Computed values

Sc₂AgAl₈ intermetallic [#123]
functional: r²SCAN
average Bader charge of Sc: 1.28 e
average Bader charge of Ag: -2.74 e
average Bader charge of Al: 0.02 e

CaScCu2 [P4/mmm]
functional: r²SCAN
average Bader charge of Ca: 1.28 e
average Bader charge of Sc: 1.48 e
average Bader charge of Cu: -1.38 e

silicon(IV) selenide [#14]
functional: r²SCAN+rVV10
average Bader charge of Si: 2.21 e
average Bader charge of Se: -1.11 e

BaSrCa₂In₄ intermetallic [#166]
functional: r²SCAN
average Bader charge of Ba: 1.04 e
average Bader charge of Sr: 1.26 e
average Bader charge of Ca: 1.33 e
average Bader charge of In: -1.24 e

LaFeNiAs2 [I-4m2]
functional: r²SCAN
average Bader charge of La: 1.55 e
average Bader charge of Fe: 0.44 e
average Bader charge of Ni: -0.07 e
average Bader charge of As: -0.96 e

La₄RhInGe₄ (lanthanum rhodium indium germanide) [#12]
functional: r²SCAN
average Bader charge of La: 1.37 e
average Bader charge of Rh: -0.87 e
average Bader charge of In: -0.43 e
average Bader charge of Ge: -1.05 e

Nd₂Co₂SiC [#71]
functional: r²SCAN
average Bader charge of Nd: 1.50 e
average Bader charge of Co: -0.52 e
average Bader charge of Si: -0.50 e
average Bader charge of C: -1.46 e

Sc2Fe2C3 [C2/m]
functional: r²SCAN
average Bader charge of Sc: 1.69 e
average Bader charge of Fe: 0.64 e
average Bader charge of C: -1.55 e

RbSbCl₄ [#14]
functional: r²SCAN+rVV10
average Bader charge of Rb: 0.88 e
average Bader charge of Sb: 1.69 e
average Bader charge of Cl: -0.64 e

Hf₂ZnC (hafnium zinc carbide) [#166]
functional: r²SCAN
average Bader charge of Hf: 1.63 e
average Bader charge of Zn: -1.04 e
average Bader charge of C: -2.23 e

Sr₃Ga₂S₆ (strontium gallium sulfide) [#15]
functional: r²SCAN
average Bader charge of Sr: 1.58 e
average Bader charge of Ga: 1.29 e
average Bader charge of S: -1.22 e

SrYAgSe₃ (strontium yttrium silver selenide) [#11]
functional: r²SCAN+rVV10
average Bader charge of Ag: 0.12 e
average Bader charge of Sr: 1.53 e
average Bader charge of Y: 1.96 e
average Bader charge of Se: -1.20 e

La₂Pd₂SnP (lanthanum palladium tin phosphide) [#187]
functional: r²SCAN
average Bader charge of La: 1.64 e
average Bader charge of Pd: -0.83 e
average Bader charge of Sn: -0.50 e
average Bader charge of P: -1.13 e

Ba₂HCl₃ [#72]
functional: r²SCAN+rVV10
average Bader charge of Ba: 1.57 e
average Bader charge of H: -0.71 e
average Bader charge of Cl: -0.81 e

Ca₈ZnGa₂ intermetallic [#12]
functional: r²SCAN
average Bader charge of Ca: 1.17 e
average Bader charge of Zn: -3.20 e
average Bader charge of Ga: -3.07 e

MnPd₄Al₃ intermetallic [#166]
functional: r²SCAN
average Bader charge of Mn: 0.86 e
average Bader charge of Pd: -1.54 e
average Bader charge of Al: 1.77 e

KLu(C₂O₄)₂·4H₂O [#88]
functional: r²SCAN+rVV10
average Bader charge of K: 0.89 e
average Bader charge of Lu: 2.30 e
average Bader charge of H: 0.62 e
average Bader charge of C: 1.75 e
average Bader charge of O: -1.26 e

YHfPt₄Si₂ (yttrium hafnium platinum silicide) [#38]
functional: r²SCAN
average Bader charge of Y: 1.78 e
average Bader charge of Hf: 1.91 e
average Bader charge of Pt: -1.27 e
average Bader charge of Si: 0.70 e

Ti₃NiPt₂GaAl₂ [#38]
functional: r²SCAN
average Bader charge of Ti: 1.44 e
average Bader charge of Ni: -2.33 e
average Bader charge of Pt: -2.45 e
average Bader charge of Ga: -0.10 e
average Bader charge of Al: 1.51 e

Sr₂Pt₃CuGe₄ (strontium platinum copper germanide) [#115]
functional: r²SCAN
average Bader charge of Sr: 1.42 e
average Bader charge of Pt: -1.15 e
average Bader charge of Cu: -0.07 e
average Bader charge of Ge: 0.17 e

ScZr₃C₄ (scandium zirconium carbide) [#13]
functional: r²SCAN
average Bader charge of Sc: 1.74 e
average Bader charge of Zr: 2.00 e
average Bader charge of C: -1.93 e

Sr₂Pd₄PtSn₃ intermetallic [#115]
functional: r²SCAN
average Bader charge of Sr: 1.42 e
average Bader charge of Pd: -0.71 e
average Bader charge of Pt: -0.80 e
average Bader charge of Sn: 0.27 e

YPd₅Ag₂ intermetallic [#139]
functional: r²SCAN
average Bader charge of Y: 1.74 e
average Bader charge of Pd: -0.39 e
average Bader charge of Ag: 0.11 e

Ba8RhIn2 [C2/m]
functional: r²SCAN
average Bader charge of Ba: 0.83 e
average Bader charge of Rh: -2.28 e
average Bader charge of In: -2.19 e